Computed values

DFT-LDA predicts that the (0001) surface plane of hexagonal Ni3Sn (10.5 Å film) (remark: doubtful) has an electronic DOS in a window of about ±0.2 eV centered on the Fermi energy of 0.833 states/eV per atom. DFT-LDA gives a sheet of SnZnTe2 (R3m) (1 layer) (remark: doubtful) an E_vac − E_VBM of 5.06 eV. DFT (PBEsol) gives a sheet of WHfSTe3 (remark: doubtful) a vacuum work function of 4.95 eV. RPBE gives the (110) surface plane of B2 MgSc (Pm-3m, #221) (7.6 Å film) a vacuum work function of 3.75 eV. optB88-vdW gives the (010) surface plane of MgSb2 (P2_1/m, #11) (10.1 Å film) a vacuum work function of 3.91 eV. DFT (PBEsol) gives a nanosheet of Sc2SeTeS (remark: doubtful) an electron affinity of 5.05 eV. DFT-LDA predicts that the (11-20) surface plane of HfWN2 (P-6m2, #187) (3.7 Å film) has a vacuum work function of 3.49 eV. DFT (PBE) gives neutral V_Al in Ti6AlTlN2 (Fm-3m, #225) (40-atom cell) (remark: doubtful: the average over energy may be far from the value at the Fermi level itself, and can even change the other way) an electronic DOS in a window of about ±0.4 eV centered on the Fermi energy of 0.951 states/eV per atom. PBE+D3 gives a nanosheet of CaFCl a calculated widest gap in the density of states around EF of 3.447 eV and a calculated energy gap between occupied and unoccupied states of 3.447 eV. DFT-LDA gives the (100) surface plane of TiSiO4 (Cmmm, #65) (6.2 Å film) an E_vac − E_VBM of 8.14 eV. rev-vdW-DF2 predicts that Ga substituting for Si (site 4 of 5) in Ge7Si5 (P3m1) (1 in 15) (remark: doubtful: it includes the strain energy of another functional's geometry) has a substitution energy of 0.16 eV. DFT (PBE) predicts that the (11-20) surface plane of ordered InP0.8As0.2 (R3m, #160) (8.5 Å film) has a γ_surf of 0.53 J/m2. DFT (PBE) predicts that the (100) surface of FeNiSi2 (P21) (13.4 Å film) (remark: doubtful) has a calculated band gap of 0.00 eV. HSE06 hybrid DFT predicts that the (11-20) surface plane of ordered In0.5Ga0.5P0.5As0.5 (R3m, #160) (4.1 Å film) has a calculated band gap of 2.50 eV. DFT-LDA predicts that La2Pt3Pd3 (P-4m2) (remark: doubtful: the average over energy may be far from the value at the Fermi level itself, and can even change the other way) has an electronic DOS in a window of about ±0.4 eV centered on the Fermi energy of 0.379 states/eV per atom. r2SCAN+D3(BJ) gives a neutral Bi vacancy (site 1 of 3) in Bi3SbTe6 (Cm) (30-atom cell) an average outward relaxation of the first-neighbor shell around the defect of 0.014 Å and a largest host-atom relaxation distance of 0.594 Å. PBE+D3(BJ) gives the (11-20) surface plane of ordered GaP0.4As0.6 (R3m, #160) (7.9 Å film) an electron affinity of 4.04 eV. MACE-MPA-0 (machine-learned potential) predicts that ThAl3 (P6_3/mmc, #194) has a bulk modulus of 98 GPa. DFT (PBEsol) gives ScGa3O6 (R3) a bulk modulus of 166 GPa. r2SCAN meta-GGA predicts that a neutral Ge vacancy (site 1 of 2) in Si3Ge2Sn (P3m1) (24-atom cell) (remark: doubtful) has a net spin magnetisation per cell of 0.444 μB and a largest local spin magnetic moment μ_spin of 0.100 μB. DFT (PBE) gives neutral Pt_As in Pt5InAs (P4/mmm, #123) (28-atom cell) an electronic DOS in a window of about ±0.4 eV centered on the Fermi energy of 0.498 states/eV per atom. DFT (PBEsol) predicts that F_O (site 1 of 4) in Ruddlesden–Popper Li2SrNb2O7 (Cmcm, #63) (1 in 14) has a unit cell dimension a of 17.76 Å, a unit-cell parameter b of 5.640 Å, a c of 5.620 Å, a mean distance between the dopant and its 3 nearest neighbours of 2.143 Å and a relative change in volume per atom of 0.754 %. DFT-LDA predicts that Au2HgSiTe4 (I-42m, #121) has a bulk modulus of 61 GPa. DFT (PBEsol) gives the (11-20) surface plane of Ga3P2As (P3m1, #156) (3.9 Å film) a mean nearest-neighbor separation of 2.309 Å, a film thickness t from the outermost nuclear positions of 2.619 Å and a closest atom–atom distance of 2.283 Å. DFT (PBEsol) gives neutral V_O in rock salt MgO (32-atom cell) an average outward relaxation of the first-neighbor shell around the defect of 0.012 Å and a largest host-atom relaxation distance of 0.012 Å. r2SCAN meta-GGA predicts that WGeSi (Ibam) has an electronic DOS in a window of about ±0.4 eV centered on the Fermi energy of 0.158 states/eV per atom. PBE+D3(BJ) gives TiSnS4 (P2/m, #10) an electronic DOS in a window of about ±0.2 eV centered on the Fermi energy of 0.162 states/eV per atom. WC predicts that NaCl-type LuS has an electronic DOS in a window of about ±0.2 eV centered on the Fermi energy of 0.396 states/eV per atom and an average electron speed at the Fermi level of 9.897 10⁵ m/s. PBE+D3(BJ) predicts that a neutral Br interstitial in vacancy-ordered double perovskite Rb2TeBr6 (Fm-3m) (36-atom cell) has a net spin magnetisation per cell of 1 μB and a largest local spin magnetic moment μ_spin of 0.447 μB. DFT (PBE) predicts that neutral V_Mg (site 2 of 2) in ordered Mg0.8Zn0.2O (R-3m, #166) (40-atom cell) (remark: doubtful) has a net spin magnetisation per cell of 1.996 μB. DFT (PBEsol) gives the (110) surface plane of VNiSi (F-43m, #216) (3.8 Å film) a largest local spin magnetic moment μ_spin of 0.766 μB. DFT (PBEsol) gives ZrSnGeSiO8 (P-1, #2) a density of 5.839 g cm⁻³, a mean nearest-neighbor separation of 1.858 Å, a unit cell dimension a of 4.607 Å, a unit-cell parameter b of 5.387 Å, a c of 5.392 Å and an average bond length from Ge to its 6 closest atoms of 1.922 Å.